Computed values

formula	space group	functional	remark	magnetic moment [μB per atom]
Cs4Al6O11	R-3m	DFT (r2SCAN)	-	0.00
Eu$_2$VO$_4$	No. 139	DFT (PBE)	-	1.74
BaAgH$_3$	No. 221	hybrid DFT (HSE06)	-	0.00
Hg$_3$Te$_2$Br$_2$	No. 199	DFT (r2SCAN)	-	0.00
Zr$_3$B$_2$S$_2$	No. 187	DFT (r2SCAN)	-	0.00
LiNiVF$_6$	No. 102	r2SCAN+U	-	0.00
LiFeSe$_2$	No. 7	DFT (r2SCAN)	-	0.00
CsInBr$_2$	No. 63	DFT (r2SCAN)	-	0.00
RbCuO	I4/mmm	r2SCAN+rVV10	-	0.00
CaMn2O4	Pbcm	r2SCAN+U+rVV10	-	0.00
Rb$_3$Zr$_2$F$_{11}$	No. 139	DFT (r2SCAN)	-	0.00
NiZn$_2$	No. 123	DFT (r2SCAN)	-	0.00
RuAg₂SbO₆	Pm, #6	DFT (r2SCAN)	-	0.15
Sc$_2$Pb	No. 129	BEEF-vdW	the magnetic order is undecided	0.03
ScTiSi2	Pbcm	DFT (r2SCAN)	-	0.00
La$_5$Fe$_3$O$_{12}$	No. 1	DFT (PBE)	-	0.25
Be4In5Ir3S16	P-1	hybrid DFT (HSE06)	-	0.00
alpha-TiBr$_3$	-	r2SCAN+rVV10	-	0.00
Ta3S4	P-3m1	r2SCAN+rVV10	-	0.00
NiFeS4	P21/c	DFT (r2SCAN)	-	0.00
CaCo$_3$V$_4$O$_{12}$	No. 148	r2SCAN+U	the magnetic order is undecided	0.35
KNaSeF$_6$	No. 149	r2SCAN+rVV10	-	0.00
CrF$_3$	No. 167	DFT (r2SCAN)	-	0.00
Na$_4$CoO$_3$	No. 9	DFT (r2SCAN)	-	0.00